Calculated properties

[hybrid DFT (HSE06)] V_O near the a-Al2O3/a-InGaZnO4 interface, 0.2 Å into the amorphous InGaZnO4 from interface 1, total charge 0, reaction: the O vacancy + H2 → 2 H on its cations (remark: one path at one site in one model; not checked against measurements): energy change from the isolated neutral site and gaseous H2 to the initial state = 0.48 eV, ΔE_FS vs. neutral site + H2(g) = 0.88 eV
[HISS] a regular Al-O bond near the interface of Al2O3 on cation-terminated In0.5Ga0.5As(001), 1.3 Å into the amorphous Al2O3 from interface 1, the upper cation-terminated (001) face of In0.5Ga0.5As against Al2O3, total charge 0, reaction: among the atoms of Al-O + H2, a step that breaks Ga-O, O-Al, O-Al and H-H and forms Ga-H, In-O and O-H (remark: one path at one site in one model; the start differs between HSE06 and r2SCAN; not checked against measurements): energy change from the isolated neutral site and gaseous H2 to the initial state = 0.04 eV
[RPBE] V_O near the a-Al2O3/a-In3GaZn2O8 interface, 2.6 Å into the amorphous In3GaZn2O8 from interface 1, total charge 0, reaction: the O vacancy + H2 → 2 H on its cations (remark: one path at one site in one model; the reactants have a lower arrangement; not checked against measurements): energy change from the isolated neutral site and gaseous H2 to the initial state = 1.67 eV
[r2SCAN+rVV10] normal Hf-O bond near the interface of a-HfO2 on a-In3GaZn2O8, 0.8 Å into the amorphous HfO2 from interface 1, total charge 0, reaction: Hf-O + H2 → Hf-H + H-O (remark: one path at one site in one model; not checked against measurements): energy change from the isolated neutral site and gaseous H2 to the initial state = 0.87 eV, ΔE_TS vs. neutral site + H2(g) = 1.41 eV, ΔE_FS vs. neutral site + H2(g) = 0.97 eV
[r2SCAN+rVV10] an O vacancy near the interface of nitrided SiO2 on Si(001), 0.2 Å into the amorphous SiO2 from interface 1, total charge 0, reaction: Si-Si + H2 → Si-H + H-Si (remark: one path at one site in one model; an end point may not be fully relaxed; not checked against measurements): energy change from the isolated neutral site and gaseous H2 to the initial state = 0.52 eV, ΔE_TS vs. neutral site + H2(g) = 1.98 eV, ΔE_FS vs. neutral site + H2(g) = 0.21 eV
[HISS] O vacancy near the interface of monoclinic HfO2(001) on amorphous SiO2, 1.5 Å into the monoclinic HfO2 from interface 1, total charge 0, reaction: the O vacancy + H2 → 2 H on its cations (remark: one path at one site in one model; the H2 is bound to the site; the start is hardly a minimum; not checked against measurements): energy change from the isolated neutral site and gaseous H2 to the initial state = -0.08 eV
[HISS] near-interfacial oxygen vacancy in the Si4O5N2/Si(001) system, 4.7 Å into the amorphous Si4O5N2 from interface 1, total charge 0, reaction: among the atoms of Si-Si + H2, a step that breaks H-H and forms Si-H and Si-H (remark: one path at one site in one model; may include a change elsewhere in the stack; not checked against measurements): energy change from the isolated neutral site and gaseous H2 to the initial state = 0.14 eV, ΔE_FS vs. neutral site + H2(g) = -2.93 eV
[RPBE] a regular Zn-O bond near the interface of amorphous Al2O3 on amorphous InGa3Zn2O8, 1.6 Å into the amorphous InGa3Zn2O8 from interface 1, total charge 0, reaction: Zn-O + H2 → Zn-H + H-O (remark: one path at one site in one model; not checked against measurements): energy change from the isolated neutral site and gaseous H2 to the initial state = 1.24 eV, ΔE_TS vs. neutral site + H2(g) = 1.65 eV, ΔE_FS vs. neutral site + H2(g) = 1.52 eV